Q: What does r2SCAN+rVV10 give for In/Ta-substituted BaZrO₃ in the perovskite structure (1 Zr-site In and 1 Zr-site Ta per 8 f.u.) (energetically most favorable arrangement found, stress-free cell (P1̄)) (remark: not checked against measurements; its symmetry isn't settled)?
A: The ⟨In–X⟩ bond length is 2.150 Å, the shortest In bond length is 2.121 Å, the effective coordination number of In is 5.9, the maximum indium offset with respect to its site in the ideal structure is 0.00 Å and the maximum oxygen offset with respect to its site in the ideal structure is 0.13 Å.